r2SCAN+SOC gives HfIn$_{4}$Pd$_{8}$Sb$_{4}$Ti$_{6}$Zr (space group No. 5) (remark: doubtful: it includes the strain energy of another functional's geometry) a ΔH$_{f}$ of -0.65 eV/atom.
r2SCAN+D3(BJ) gives an isolated sheet of Ag$_{2}$BrI (space group No. 186) (3 layers) an average distance from each atom to its closest neighbor of 2.773 Å, a thickness d from the bottommost to the topmost atom of 18.27 Å and a mean interlayer distance of 7.103 Å.
DFT (PBEsol) predicts that the (11$\bar{2}$0) surface plane of Co$_{2}$Ge$_{2}$ScZn (space group No. 164) (7.9 Å film) has a mean density of states in a window of roughly ±0.2 eV centred on E$_{F}$ of 0.797 states/eV per atom.
DFT-LDA predicts that AsNi$_{4}$P$_{3}$Yb$_{2}$ (space group No. 38) has a mean density of states in a window of roughly ±0.4 eV centred on E$_{F}$ of 0.523 states/eV per atom.
DFT-LDA predicts that the (110) surface plane of Br$_{5}$InNa$_{4}$ (space group No. 87) (13.5 Å film) has a CBM depth below vacuum of 2.26 eV.
r2SCAN meta-GGA predicts that gold incorporated on the tin sublattice ($\mathrm{Au_{Sn}}$) in rutile tin dioxide (space group No. 136) (12.5% Au) has an a of 4.797 Å, a c-axis lattice parameter of 3.193 Å, a doped-site bond distance d$_{avg}$, averaged over the 6 nearest neighbours of 2.078 Å and a volume change per atom of 0.814 %.
DFT (PBEsol) predicts that the (110) surface plane of FeInRh$_{2}$ (space group No. 225) (4.4 Å film) has a magnetic moment of 1.04 μ_B/atom.
DFT (PBEsol) gives La6InSn2 (space group P-62m) an elastic stiffness c33 of 51.25 GPa, an elastic stiffness c44 of 16.12 GPa, a Poisson's ratio ν$_{H}$ in the Hill approximation of 0.365, a longitudinal wave speed c$_{L}$ in a polycrystal of 3.118 km s⁻¹, a v$_{t}$ (polycrystal) of 1.435 km s⁻¹ and an elastic-constant Debye temperature T$_{D}$ of 151.7 K.